Calculations on MgInGe (F-43m) with DFT (PBEsol) yield a lowest zone-center optical phonon frequency (negative if imaginary) of 127.3 cm^-1.

With DFT (PBEsol), we obtain for InBN2 (P3m1) (at 4 GPa) a lowest zone-center optical phonon frequency (negative if imaginary) of 182.1 cm^-1.

Calculations on SnSrHf2O6 (Amm2) with SevenNet-l3i5 (machine-learned potential) yield a lowest zone-center optical phonon frequency (negative if imaginary) of -106.0 cm^-1.

Calculations on a two-dimensional crystal of ordered AlSe$_{0.5}$S$_{0.5}$ with PET-OMat-S (machine-learned potential) yield a lowest zone-center optical phonon frequency (negative if imaginary) of 51.20 cm^-1.

With Buckingham (force field), we obtain for anatase TiO2 (I41/amd) (-2% biaxial strain in the (110) plane) a lowest zone-center optical phonon frequency (negative if imaginary) of 212.2 cm^-1.

With PBEsol+D3(BJ), we obtain for NaSr$_2$SiI (P4mm, #99) a lowest zone-center optical phonon frequency (negative if imaginary) of 37.82 cm^-1.

With PET-MAD-S 1.6 (machine-learned potential), we obtain for BaZrO2Se (P4/mmm) (at 2.5 GPa) a lowest zone-center optical phonon frequency (negative if imaginary) of -108.8 cm^-1.

With rigid-ion Morse (force field), we obtain for CuAlTi$_2$O$_6$ (R3, #146) a lowest zone-center optical phonon frequency (negative if imaginary) of 102.4 cm^-1.

With DFT (PBEsol), we obtain for ZrSiO4 (Cmmm) (at 12 GPa) a lowest zone-center optical phonon frequency (negative if imaginary) of 80.83 cm^-1.

With DFT (PBEsol), we obtain for A-type Lu$_2$O$_3$ (-1.5% (0001) biaxial strain) a lowest zone-center optical phonon frequency (negative if imaginary) of 100.5 cm^-1.

Calculations on hcp Pd with rev-vdW-DF2 yield a lowest zone-center optical phonon frequency (negative if imaginary) of 80.34 cm^-1.

With RPBE, we obtain for half-Heusler ScAuSn (F$\bar{4}$3m, #216) (+3% strain along the [001] axis, no transverse cell relaxation) a lowest zone-center optical phonon frequency (negative if imaginary) of 131.4 cm^-1.

With DFT (PBE), we obtain for Rb$_2$SnO$_2$ (P2$_1$2$_1$2$_1$, #19) (ε$_{biax}$ = -1.5% in the (001) plane, all other strains zero) a lowest zone-center optical phonon frequency (negative if imaginary) of 29.31 cm^-1.

With DFT (PBE), we obtain for K2PbAs2 (Ibam) (on the lattice of K2GeAs2) a lowest zone-center optical phonon frequency (negative if imaginary) of 50.16 cm^-1.

With PET-OMat-S (machine-learned potential), we obtain for stannite-type Cu$_2$ZnGeTe$_4$ (uniaxially strained by +3% along [001]) a lowest zone-center optical phonon frequency (negative if imaginary) of 51.24 cm^-1.

Calculations on ordered In$_{0.5}$Al$_{0.5}$P$_{0.5}$Sb$_{0.5}$ (R3m, #160) (-1% (0001) biaxial strain) with SevenNet-l3i5 (machine-learned potential) yield a lowest zone-center optical phonon frequency (negative if imaginary) of 62.81 cm^-1.

With PET-OMat-S (machine-learned potential), we obtain for ordered Ga$_{0.5}$In$_{0.5}$N (R$\bar{3}$m, #166) (fixed ScInN$_2$ cell) a lowest zone-center optical phonon frequency (negative if imaginary) of -61.45 cm^-1.

With DFT (PBEsol), we obtain for MoP (P$\bar{6}$m2, #187) a lowest zone-center optical phonon frequency (negative if imaginary) of 411.4 cm^-1.

With MACE-MPA-0+D3(BJ) (machine-learned potential), we obtain for InSbSe$_3$ (R3m, #160) (+0.75% (0001) biaxial strain) a lowest zone-center optical phonon frequency (negative if imaginary) of 41.46 cm^-1.

Calculations on MgCdTe2 (P4/mmm) with DFT (PBE) yield a lowest zone-center optical phonon frequency (negative if imaginary) of 31.09 cm^-1.

With CHGNet 0.3.0 (machine-learned potential), we obtain for RuIr (P$\bar{6}$m2, #187) (-3.6% (0001) biaxial strain) a lowest zone-center optical phonon frequency (negative if imaginary) of 91.47 cm^-1.

Calculations on CuAg$_2$TeS$_3$I (Cm, #8) with DFT (PBE) yield a lowest zone-center optical phonon frequency (negative if imaginary) of 26.48 cm^-1.

With SevenNet-0 (machine-learned potential), we obtain for Sr2ZrHfO6 (C2/m) a lowest zone-center optical phonon frequency (negative if imaginary) of 73.40 cm^-1.

With MACE-MPA-0 (machine-learned potential), we obtain for KBiAlTaO$_6$ (P4mm, #99) a lowest zone-center optical phonon frequency (negative if imaginary) of -71.23 cm^-1.

With PET-MAD-S 1.6 (machine-learned potential), we obtain for Ga$_5$NSb$_4$ (I$\bar{4}$, #82) a lowest zone-center optical phonon frequency (negative if imaginary) of 70.29 cm^-1.

With PET-MAD-S 1.6 (machine-learned potential), we obtain for tetragonal rutile SnO$_2$ (+1% (001) biaxial strain) a lowest zone-center optical phonon frequency (negative if imaginary) of 112.1 cm^-1.

With DFT (PBEsol), we obtain for KInS2 (R-3m) (+1.5% biaxial strain in the (0001) plane) a lowest zone-center optical phonon frequency (negative if imaginary) of 94.97 cm^-1, a mean clamped-ion dielectric constant of 5.657, a polarization-averaged long-wavelength refractive index of 2.378 and a Δn (n$_e$ − n$_o$) of -0.379.

With DFT (PBEsol), we obtain for a two-dimensional crystal of TaAsCl (uniaxial Δa/a$_0$ = +3.2% at fixed transverse dimensions, with a the shortest lattice vector) a lowest zone-center optical phonon frequency (negative if imaginary) of 88.44 cm^-1.

Calculations on MoTa$_2$ (P$\bar{3}$m1, #164) with DFT (PBE) yield a lowest zone-center optical phonon frequency (negative if imaginary) of 120.7 cm^-1.

Calculations on MoTaW$_2$ (P4/mmm, #123) with DFT (PBEsol) yield a lowest zone-center optical phonon frequency (negative if imaginary) of 149.8 cm^-1.

With DFT (PBEsol), we obtain for hexagonal WSi2 (P6222) (+1% biaxial strain in the (11-20) plane) a lowest zone-center optical phonon frequency (negative if imaginary) of 149.6 cm^-1.

Calculations on cubic Li$_2$S with r²SCAN+D3(BJ) yield a lowest zone-center optical phonon frequency (negative if imaginary) of 346.5 cm^-1.